{"formula": "(001) facet of CuCl2", "case": "reaction CuH* + Cl* → Cu vacancy + CuHCl(g) at a top Cu atom (originally bonded to 4 Cl), 1.67 nm² cell", "xc": "r²SCAN+rVV10", "remark": "not checked against measurements; a lower magnetic state may exist; a state may be metastable", "desorption energy of the volatile etch product [eV]": 3.78}
{"formula": "non-crystalline AlOF", "case": "reaction Al(TMEDA)* + 3 F* → Al vacancy + AlF3(TMEDA)(g) (TMEDA = tetramethylethylenediamine) at a top Al atom (originally bonded to 4 F and 2 O), in a rebuilt form of the surface, 1.39 nm² cell", "xc": "rev-vdW-DF2//r²SCAN+rVV10", "remark": "not checked against measurements; a state may be metastable; one site of one small amorphous model", "desorption energy of the volatile etch product [eV]": 4.09}
{"formula": "(10-14) facet of CoCl2", "case": "reaction Co(CH3)* + Cl* → Co vacancy + CoCl(CH3)(g) at a top Co atom (originally bonded to 5 Cl), 1.49 nm² cell", "xc": "HSE06-D3(BJ)//r²SCAN+rVV10", "remark": "not checked against measurements; another spin state is close in energy", "desorption energy of the volatile etch product [eV]": 2.39}
{"formula": "adsorbate-free amorphous Al2O3", "case": "reaction AlCl3(PMe3)2* + 3 H* (on O) → Al vacancy holding 3 H + AlCl3(PMe3)2(g) at a top Al atom (originally bonded to 3 O), 1.11 nm² cell", "xc": "RPBE//r²SCAN+rVV10", "remark": "not checked against measurements; a state may be metastable; one patch of a glass that a learned potential made", "desorption energy of the volatile etch product [eV]": -0.42}
{"formula": "(110) facet of MgF2", "case": "reaction Mg(NMe2)* + F* → Mg vacancy + MgF(NMe2)(g) at a top Mg atom (originally bonded to 5 F), 1.58 nm² cell", "xc": "r²SCAN+rVV10", "remark": "not checked against measurements", "desorption energy of the volatile etch product [eV]": 5.17}
{"formula": "non-crystalline ZrF4", "case": "reaction Zr(hfac)* + 3 F* → Zr vacancy + ZrF3(hfac)(g) at a top Zr atom (originally bonded to 6 F), 1.39 nm² cell", "xc": "RPBE//r²SCAN+rVV10", "remark": "not checked against measurements; one site of one small amorphous model", "desorption energy of the volatile etch product [eV]": 0.93}
{"formula": "GaF3(01-12) at its fivefold site", "case": "reaction Ga(acac)2* + F* → Ga vacancy + GaF(acac)2(g) at a top Ga atom (originally bonded to 5 F), 2.01 nm² cell", "xc": "HSE06-D3(BJ)//r²SCAN+rVV10", "remark": "not checked against measurements; a state may be metastable", "desorption energy of the volatile etch product [eV]": 4.04}
{"formula": "(01-12) facet of InF3", "case": "reaction In(TMEDA)* + 3 F* → In vacancy + InF3(TMEDA)(g) (TMEDA = tetramethylethylenediamine) at a top In atom (originally bonded to 6 F), 1.17 nm² cell", "xc": "RPBE//r²SCAN+rVV10", "remark": "not checked against measurements", "desorption energy of the volatile etch product [eV]": 2.22}
{"formula": "NiCl2(10-14)", "case": "reaction Ni(N2H4)* + 2 Cl* → Ni vacancy + NiCl2(N2H4)(g) at a top Ni atom (originally bonded to 5 Cl), 1.44 nm² cell", "xc": "HSE06-D3(BJ)//r²SCAN+rVV10", "remark": "not checked against measurements", "desorption energy of the volatile etch product [eV]": 3.28}
{"formula": "chlorinated monoclinic HfO2(-111) surface at a Cl coverage of 9.2 nm⁻²", "case": "reaction Hf(N2H4)* + 4 Cl* → Hf vacancy + HfCl4(N2H4)(g) at a top Hf atom (originally bonded to 4 O and 3 Cl), 1.31 nm² cell", "xc": "rev-vdW-DF2//r²SCAN+rVV10", "remark": "not checked against measurements; includes the strain of a crowded layer; may include a rearrangement of the surface", "desorption energy of the volatile etch product [eV]": 1.97}
{"formula": "adatom on Cu(111)", "case": "reaction Cu(Me2amd)2* → Cu(Me2amd)2(g) (Me2amd = N,N'-dimethylacetamidinate) at the added Cu atom (originally bonded to 3 Cu), 1.37 nm² cell", "xc": "RPBE//r²SCAN+rVV10", "remark": "not checked against measurements", "desorption energy of the volatile etch product [eV]": 0.54}
{"formula": "non-crystalline AlF3", "case": "reaction AlBr2* + F* → Al vacancy + AlFBr2(g) at a top Al atom (originally bonded to 5 F), 1.39 nm² cell", "xc": "rev-vdW-DF2//r²SCAN+rVV10", "remark": "not checked against measurements; one site of one small amorphous model", "desorption energy of the volatile etch product [eV]": 3.33}
{"formula": "fluorinated anatase TiO2(101), with 10.3 F per nm²", "case": "reaction TiCl2* + 2 F* → Ti vacancy + TiF2Cl2(g) at a top Ti atom (originally bonded to 4 O and 2 F), 1.16 nm² cell", "xc": "ωB97M-V//r²SCAN+rVV10", "remark": "not checked against measurements; a state may be metastable", "desorption energy of the volatile etch product [eV]": 3.48}
{"formula": "(001) facet of SnF4", "case": "reaction Sn(TMEDA)* + 4 F* → Sn vacancy + SnF4(TMEDA)(g) (TMEDA = tetramethylethylenediamine) at a top Sn atom (originally bonded to 6 F), 1.65 nm² cell", "xc": "rev-vdW-DF2//r²SCAN+rVV10", "remark": "not checked against measurements", "desorption energy of the volatile etch product [eV]": 3.06}
{"formula": "bare wurtzite ZnO(10-10)", "case": "reaction ZnCl2(PEt3)2* + 2 H* (on O) → Zn vacancy holding 2 H + ZnCl2(PEt3)2(g) at a top Zn atom (originally bonded to 3 O), 1.34 nm² cell", "xc": "HSE06-D3(BJ)//r²SCAN+rVV10", "remark": "not checked against measurements", "desorption energy of the volatile etch product [eV]": 3.87}
{"formula": "adatom on Co(0001)", "case": "reaction Co(CO)2* → Co(CO)2(g) at the added Co atom (originally bonded to 3 Co), 1.31 nm² cell", "xc": "r²SCAN+rVV10", "remark": "not checked against measurements", "desorption energy of the volatile etch product [eV]": 4.24}
{"formula": "(111) facet of CdF2", "case": "reaction Cd(CH3COO)* + F* → Cd vacancy + CdF(CH3COO)(g) at a top Cd atom (originally bonded to 7 F), 1.50 nm² cell", "xc": "ωB97M-V//r²SCAN+rVV10", "remark": "not checked against measurements", "desorption energy of the volatile etch product [eV]": 4.66}
{"formula": "ScF3(100) at its fivefold site", "case": "reaction Sc(OCH3)2* + F* → Sc vacancy + ScF(OCH3)2(g) at a top Sc atom (originally bonded to 5 F), 1.62 nm² cell", "xc": "RPBE//r²SCAN+rVV10", "remark": "not checked against measurements; the vacancy's form may be peculiar to r2SCAN+rVV10", "desorption energy of the volatile etch product [eV]": 4.14}
{"formula": "bare m-HfO2(-111) surface", "case": "reaction Hf(CH3COO)4* + 4 H* (on O) → Hf vacancy holding 4 H + Hf(CH3COO)4(g) at a top Hf atom (originally bonded to 6 O), 1.31 nm² cell", "xc": "HSE06-D3(BJ)//r²SCAN+rVV10", "remark": "not checked against measurements; a state may be metastable; crowded by its periodic images; the last uptake includes an O atom's return to its site", "desorption energy of the volatile etch product [eV]": 5.68}
{"formula": "fluorinated β-phase Ga2O3(010) with 11.6 F per square nanometre", "case": "reaction Ga(acac)3* → Ga vacancy + Ga(acac)3(g) at a top Ga atom (originally bonded to 3 F and 2 O), 1.37 nm² cell", "xc": "r²SCAN+rVV10", "remark": "not checked against measurements; a state may be metastable; crowded by its periodic images; the surface is metastable, as it has a lower form", "desorption energy of the volatile etch product [eV]": 4.38}
{"formula": "β-ZrF4(100) surface", "case": "reaction Zr(HCOO)3* + F* → Zr vacancy + ZrF(HCOO)3(g) at a top Zr atom (originally bonded to 6 F), 1.54 nm² cell", "xc": "r²SCAN+rVV10", "remark": "not checked against measurements", "desorption energy of the volatile etch product [eV]": 4.98}
{"formula": "(0001) facet of LaF3", "case": "reaction La(py)* + 3 F* → La vacancy + LaF3(py)(g) (py = pyridine) at a top La atom (originally bonded to 9 F), 1.33 nm² cell", "xc": "RPBE//r²SCAN+rVV10", "remark": "not checked against measurements", "desorption energy of the volatile etch product [eV]": 2.42}
{"formula": "(110) facet of ZnF2", "case": "reaction Zn(py)* + 2 F* → Zn vacancy + ZnF2(py)(g) (py = pyridine) at a top Zn atom (originally bonded to 5 F), 1.65 nm² cell", "xc": "HSE06-D3(BJ)//r²SCAN+rVV10", "remark": "not checked against measurements", "desorption energy of the volatile etch product [eV]": 4.09}
{"formula": "fluorine-terminated rutile SnO2(110) at 9.3 F nm⁻²", "case": "reaction Sn(acac)3* + F* → Sn vacancy + SnF(acac)3(g) at a top Sn atom (originally bonded to 5 O and 1 F), 1.29 nm² cell", "xc": "HSE06-D3(BJ)//r²SCAN+rVV10", "remark": "not checked against measurements; a state may be metastable; crowded by its periodic images; sensitive to the slab's thickness", "desorption energy of the volatile etch product [eV]": 3.71}